Calculations on a C atom (in C16H41N4Nb; bonded to 3 H and C; one of 9 alike) of reacted Nb(NtBu)(NEt2)3 (turned into C16H41N4Nb (with H2 from the slab, on O)) on hydroxylated α-cristobalite SiO<sub>2</sub>(101) (single silanols, 4.9 OH/nm²) (coverage 0.61 × 10¹⁴ cm⁻²) with HSE06 ΔSCF on r2SCAN+rVV10 geometries (remark: not checked against measurements; other products may be lower) yield a core-level C 1s binding-energy shift (relative to C bonded to 3 H and C in gaseous Nb(NtBu)(NEt2)3, 1.53 Å from its heavy neighbour) of 0.54 eV.